Computed values

SiH4* → SiH3* + H* on Ru(0001) at an hfac precoverage of 1.3 nm⁻², 1.59 nm² cell, hfac: hexafluoroacetylacetonate by optB88-vdW//rev-vdW-DF2 (remark: the same calculation in rev-vdW-DF2 missed its lab check on clean surfaces' barriers; no saddle, as the path falls straight to the products; a reactant or product has no intact minimum) => height of the proposed path's energy maximum above the individually adsorbed products 0.24 eV, highest energy on the proposed pathway, relative to the vapour-phase reactant -2.72 eV
amorphous InGaZnO_x (In/Ga/Zn molar ratio 1/1/2), In atom (bonded to 5 O; 3.68 Å from the defect) at an O vacancy (charge +2; the missing O was bonded to 2 In and 2 Zn; nearest metals Zn at 2.3 Å, In at 2.3 Å, In at 2.3 Å, Zn at 2.8 Å and Zn at 3.2 Å) by r²SCAN (remark: such values missed their lab check, which had only other elements; a learned potential made the glass) => ¹¹⁵In nuclear quadrupole coupling constant (C_Q) 176 MHz, EFG tensor asymmetry 0.83
otherwise clean (110)-oriented InAs surface, reaction CH3* + H* → CH4(g) (recombinative desorption) at two top atoms that face each other across a trough (In-CH3 and As-H), periodic surface cell, 1.57 nm² by r2SCAN+rVV10 (remark: this method missed its lab check on barriers) => Ea 0.90 eV, reverse reaction barrier relative to the adsorbed product state 1.90 eV
O interstitial in amorphous In-Ga-O (In:Ga = 2:1), at a site where it rests at charge 0 as a peroxide ion, with O bonded to Ga at 2.14 Å, In at 2.24 Å, In at 2.44 Å, and O bonded to Ga at 2.05 Å, In at 2.23 Å, In at 2.40 Å, In at 2.63 Å by HSE (remark: a learned potential made the glass; not checked against measurements, and a related check on crystals missed; a single hole may be bound too weakly; one site in one model; a lower form of another sort isn't counted) => effective U of the defect -0.44 eV
a 5-atom Pd cluster on Ir(111), lowest flat-lying form by r2SCAN+rVV10 => shortest Pd-Pd bond length in the cluster 2.73 Å, closest contact with a surface Ir atom 2.62 Å, net Bader charge of the cluster -0.05 e, total Hirshfeld spin moment of the cluster 0.0 μB, cluster adhesion energy referenced to the unrelaxed gas-phase cluster in its supported shape (positive means bound) 13.55 eV
HZO (HfZrO4) (space group Pc), Si-H pair (Si_Hf–H_i), polar orthorhombic phase, Hf and Zr in alternate (001) planes, charge 0, spin 1/2, about C1 symmetry, nucleus: H with 1 O at 1.00 Å, part of the defect, 1.89 Å from the atom with the most spin by DD-PBE0 on HSE06 geometries (remark: this charge is never the stable one) => A_iso(¹H) -1.99 MHz, ¹H dipolar hyperfine coupling T (A∥ = a_iso + 2T) 35.4 MHz, spin density integrated over the atom's Voronoi cell 0.219 electrons
hydroxylated wz-ZnO(0001) (5.6 μ-OH nm⁻²), surface O atom (bonded to Zn, and to Zr of the adsorbate; 0.6 Å above the adsorbate-free surface's top heavy atom) beside the adsorbed product of the step O-H* + ZrCp(NMe2)3 → O-Zr(C5H5)(NMe2)2* + HNMe2, θ = 0.92 nm⁻² by HSE06 ΔSCF on r2SCAN+rVV10 geometries (remark: its lab check passed, but had no case like this; the slab has an unscreened polarization field; the slab's own field lowers the top's lines by roughly 0.2 eV against the substrate's; the product may have lower forms) => O 1s BE (vs. E_vac of the adsorbate-free surface, one-point calibration to experiment) 532.18 eV, ΔBE(O 1s) vs. the substrate peak -0.93 eV
zirconium disilicide (ZrSi2) (space group Cmcm), disorder due to antisite defects, degree of long-range order η = 0.49, 1 for perfect order, 0 for a random alloy by GGA-PBEsol (remark: the lattice partly rebuilt itself on relaxing; a cell changed shape, which a film might not allow; not fully relaxed) => root-mean-square displacement of atoms from their ideal lattice positions 0.79 Å, maximum principal strain relative to the perfect crystal at equal volume, in any cell, ±2 percentage points 5.8 %
clean (001) face of HfO2 in the monoclinic phase, surface Hf atom (bonded to 4 O, and to 2 Cl of the adsorbate; 0.8 Å below the adsorbate-free surface's top heavy atom) beside intact adsorbed ZrCl4, θ = 0.95 nm⁻² by r2SCAN on r2SCAN+rVV10 geometries (remark: the surface is metastable, as it has a lower form; partly dissociated, with a bond stretched by over 18%; a bond of the surface opens) => ground-state Bader charge of Hf 2.54 e, q_Bader(Hf) with the core hole (hole charge included) 2.65 e
(101) surface of α-cristobalite SiO2 with 4.9 Q³ silanols/nm², band of the symmetric Si-C stretch of CH3 bonded to Si (mixed with the symmetric Si-O stretch of O bonded to two Si; one mode per cell) at the reacting site before the step O-SiMe3* + WF6 → O-WF5* + SiMe3F (earlier: SiMe3(NMe2) binds at O-H and loses NMe2 as HNMe2), supercell cross-section 1.6 nm² by rev-vdW-DF2 => average bond length for the stretching mode 1.871 Å
Ge(111), with one Cl on each top Ge atom, after adsorbing 3.2 Cl per nm², removal of one surface atom as GeCl2(g), 1.25 nm² cell by HSE06//r2SCAN+rVV10 (remark: not checked against measurements; a rebuilt layer, which a real surface needn't reach; an upper bound) => lowest-energy removal cost among the sites examined, any ligands taken off the surface 0.55 eV
ZrB2 (space group P6/mmm), dissolved Ca, rich limits set by the pure elements or spontaneous vacancies, ignoring other compounds by RPBE on r2SCAN geometries (remark: the same calculation in r2SCAN missed its lab check; may not be converged with the cell's size; this route is in doubt) => equilibrium activation energy Q for diffusion via Zr vacancies in the Zr-rich limit, measured from its lowest-energy site 10.84 eV, Q (V_Zr mechanism, equilibrium, B-rich, from the most stable site) 7.85 eV
gallium arsenide (GaAs), Mg-vacancy pair (Mg_Ga–V_As), energetically preferred configuration in each charge state by r²SCAN (remark: the spin is unsure) => lowest principal value of the elastic dipole tensor for q = -2, EF = E_VBM (positive = expansive) -14.7 eV, middle eigenvalue of the elastic dipole tensor, charge state -2, EF at the valence band maximum (positive for lattice expansion) -12.2 eV, largest principal elastic dipole component, q = -2, Fermi level referenced to and set at the VBM (positive sign for lattice dilation) -0.1 eV
gaseous TePhCl, name: chloro(phenyl)tellurium by binary-encounter-Bethe (BEB) theory on Hartree-Fock orbitals with an ωB97M-V threshold (remark: this method missed its lab check) => peak total electron-impact ionisation cross-section 20.4 Å²
non-crystalline In-Zn oxide of metal composition In:Zn = 5:1, O atom (bonded to 3 In; 3.01 Å from the defect) at an O vacancy with one H 3.7 Å away (charge -1; as H on metal; the missing O was bonded to 3 In; the metals nearest to the vacant site are In at 1.9 Å, In at 2.0 Å, In at 2.4 Å, In at 2.7 Å and Zn at 4.0 Å) by HSE06 on r2SCAN geometries (remark: such values missed their lab check; a learned potential made the glass; the structure isn't a minimum in HSE06; it may ionize in a larger cell; metals trap two of the electrons, and in HSE06 such forms are almost never as stable as charge +1) => NQCC C_Q for ¹⁷O 4.54 MHz
amorphous In-Ga-Zn oxide (In:Ga:Zn = 3:1:1), O atom (bonded to 1 In, 1 Ga and 2 Zn; 2.59 Å from the defect) at interstitial H (charge +1; as a hydroxyl; nearest metals Zn at 2.2 Å, In at 2.4 Å, In at 2.6 Å, Ga at 2.6 Å and In at 2.9 Å) by HSE06 on r2SCAN geometries (remark: such values missed their lab check; a learned potential made the glass) => NQCC C_Q for ¹⁷O -1.85 MHz
*SiCl2I → *SiClI + *Cl on Mo5Si3(110) (Si-terminated) by harmonic transition-state theory on rev-vdW-DF2 (remark: this method missed its lab check on barriers; further bonds break past the saddle) => decadic logarithm of the forward rate coefficient in s⁻¹ at 200 °C 11.3, decadic logarithm of the forward rate coefficient in s⁻¹ at 300 °C 11.6, decadic logarithm of the forward rate coefficient in s⁻¹ at 400 °C 11.8, log10 kb (s⁻¹ per site, unit coverages) at 300 °C 4.1
surface-fluorinated bixbyite In2O3(111) (F coverage: 3.4 atoms/nm²), reaction In* + 3 F* + 3 iPrOH(g) → In vacancy + In(OiPr)3(g) + 3 HF(g) at a top In atom (originally bonded to 3 O and 3 F), 1.78 nm^2 surface supercell by HSE06-D3(BJ)//r2SCAN+rVV10 (remark: r2SCAN+rVV10 missed its lab check on which materials etch) => overall reaction energy per atom removed 6.91 eV
adsorbate-free Mo(110), surface Mo atom (bonded to 2 H and 10 Mo; level with the adsorbate-free surface's top heavy atom) beside reacted SiH3 (split into SiH (on Mo) and 2 × H (on Mo)), θ = 0.89 nm⁻² by PBEsol ΔSCF on r2SCAN+rVV10 geometries (remark: its lab check passed, but had no case like this; other products may be lower) => BE(Mo 3d5/2) relative to the Fermi edge with single-line experimental calibration 227.80 eV, ΔBE(Mo 3d5/2) vs. the substrate peak -0.10 eV
non-crystalline Ga-Zn oxide of metal composition Ga:Zn = 1:1, Zn atom (bonded to 4 O at 1.93 to 2.11 Å), quenched structure 7, no defects by r2SCAN with semicore states (remark: such values missed their lab check; a learned potential made the glass) => C_Q(⁶⁷Zn) 39.6 MHz
4H-silicon carbide, substitutional Ru on the Si site, at a hexagonal (h) Si lattice site, total spin moment 1 μB in the +1 charge state and 0 μB in the 0 charge state by HISS (remark: such barriers missed their lab check, and real ones can be far lower) => classical activation energy for hole capture at charge 0, from the CC diagram 0.41 eV, Marcus hole-capture barrier, q = 0 0.38 eV
C vacancy near the nitrided SiO2/4H-SiC interfaces on both polar faces, 0.8 Å into the 4H-SiC from interface 2, the C face, (000-1), of 4H-SiC against nitrided SiO2, at a site bonded to 1 O + 3 Si by HSE (remark: one site in one model) => total spin magnetization in charge state 0 0.00 μB, shortest distance between neighboring atoms across the vacancy, O-Si, charge state 0 1.66 Å
near-interface B interstitial in Si4O5N2/Si(001), 0.5 Å into the amorphous Si4O5N2 from interface 2, bonded to 1 O + 2 Si at charge +1, bonded to 1 N + 1 O + 1 Si at charge -1, Fermi level at the VBM of Si, against α-rhombohedral B by HISS (remark: one site in one model; not checked against measurements) => formation energy, charge state 0 2.60 eV
the aqueous cleavage of the Si-O bond of SiF3-OHf(OH)3 (a cluster model of a silicate of Hf) by water, 3 further explicit waters, in pure water, associative path by ωB97M-V/C-PCM//B3LYP-D4 (remark: this method missed its lab check; includes the metal's uptake of water; the metal may hold too few waters; forms with a further bridge, which can be much lower, were left out) => free energy of the pre-reaction complex with respect to the isolated reactants at 25 °C -74.1 kJ mol⁻¹, relative Gibbs energy of TS1 (Si-O bond forming and H transfer, 25 °C, separated reactants taken as zero) -45.1 kJ mol⁻¹, relative Gibbs energy of intermediate 1 (adduct, 25 °C, separated reactants = 0) -71.0 kJ mol⁻¹, free energy of the second transition state (2 hydrogen transfers) with respect to the isolated reactants at 25 °C -29.1 kJ mol⁻¹, ΔG of the second intermediate vs. separated reactants (adduct, 25 °C) -46.6 kJ mol⁻¹, Gibbs energy of the third activated complex (Si-O bond forming) minus the summed Gibbs energies of the individual reactants at 25 °C -37.1 kJ mol⁻¹
beta-gallium(III) oxide, substitutional Re on the Ga site, Ga site surrounded by 6 O atoms averaging 2.00 Å away, m_tot(q = +3) = 1 μB, m_tot(q = +2) = 2 μB by DD-r2SCAN (remark: the host also self-traps holes; such values missed their lab check) => Eem for hole capture at q = +2 (vertical, if radiative) 0.49 eV, vertical hole photoionization energy of the defect in charge state +3 2.64 eV
Si (space group Fd-3m), cleavage through a sheet of interstitial Ni in the (111) plane, 1.95 Ni per nm² or 1 per 4 primitive cells of the plane, neutral cell, cut between atomic planes 2.36 Å apart by r2SCAN+rVV10 on r2SCAN geometries (remark: not checked against measurements) => change in rigid work of separation per Ni atom relative to the pure crystal 0.52 eV, maximum traction under rigid separation (estimated at the r2SCAN peak-traction opening) 20.9 GPa, peak traction change Δσ_max/σ_max,0 relative to the pure crystal (estimated at the r²SCAN peak opening) -8.2 %
N3 Nb4 (space group I4/mmm), one O atom captured by the Nb monovacancy, the lowest of the inequivalent Nb sites, O next to 5 Nb, host N displaced off the lattice sites by r²SCAN => smallest ħω of the three localized O modes in a rigid host lattice 49 meV, ħω_2 of O in the frozen host (ω1 ≤ ω2 ≤ ω3) 49 meV, vibrational quantum hν of O in a rigid host (stiffest of three modes) 49 meV
non-crystalline In-Ga oxide of metal composition In:Ga = 1:2, O atom (bonded to 1 In and 2 Ga; 3.33 Å from the defect) at interstitial H (charge +1; as a hydroxyl; nearest metals Ga at 2.4 Å, Ga at 2.5 Å, In at 2.6 Å, Ga at 2.9 Å and In at 3.3 Å) by HSE06 on r2SCAN geometries (remark: such values missed their lab check; a learned potential made the glass; includes a lasting rearrangement of the glass) => NQCC C_Q for ¹⁷O 5.78 MHz
amorphous InGaZnO_x (In/Ga/Zn molar ratio 1/4/1), O atom (bonded to 1 In, 1 Ga and 1 Zn; 3.96 Å from the defect) at interstitial H (charge +1; as a hydroxyl; nearest metals Ga at 2.4 Å, Zn at 2.5 Å, In at 2.6 Å, In at 2.8 Å and Zn at 3.4 Å) by r²SCAN (remark: not checked against measurements; a learned potential made the glass; without the cell's charged background, about 0.2 eV higher per unit of positive charge; with the core hole its sign may differ) => initial-state O 1s core-level binding energy shift relative to the O average in the defect-free film 0.08 eV, O 1s BE shift (initial state only, same atom, defective minus pristine) 0.35 eV
O vacancy with 2 La in place of 2 Hf beside it near the interface of amorphous HfO2 on monolayer MoS2, 1.1 Å from interface 1 on the amorphous HfO2 side by HSE06+D3(BJ) (remark: one site in one model) => total spin magnetization in charge state +2 0.00 μB
low-density a-InGaZnO4 (ρ = 4.75 g/cm³), Zn atom (bonded to 4 O; 3.95 Å from the defect) at an O vacancy with one H 4.3 Å away (charge +1; as H on metal; the missing O was bonded to 2 In and 1 Ga; the metals nearest to the vacant site are Ga at 1.9 Å, In at 2.4 Å, In at 2.9 Å, Zn at 3.3 Å and Zn at 4.0 Å) by r²SCAN (remark: not checked against measurements; a learned potential made the glass; without the cell's charged background, about 0.2 eV higher per unit of positive charge; with the core hole its sign may differ) => initial-state Zn 1s core-level binding energy shift relative to the Zn average in the defect-free film -0.04 eV, Zn 1s BE shift (initial state only, same atom, defective minus pristine) 0.04 eV
TS2 for aqueous cleavage of the Si-Si bond of Si(SiH3)2(OH)-SiH3 (silicon cluster model) by OH⁻, 6 further explicit waters, etchant at 1 mol/L, associative path; at this point: Si-Si breaks by B3LYP-D4/C-PCM => d(Si–Si) for the bond to the leaving group 3.605 Å, magnitude of the imaginary wavenumber 38 1/cm